DFT results

- V2AlN in P63/mmc, #194: r2SCAN+rVV10 bulk modulus B_0 172 GPa
- Ti4Fe4Si7 in I4/mmm: DFT-r2SCAN bulk modulus B_0 168 GPa
- Sc2WO6 in P42/mnm, #136: DFT-r2SCAN bulk modulus B_0 201 GPa
- CdZrBr6 in P-31c, #163: r2SCAN+rVV10 bulk modulus B_0 15 GPa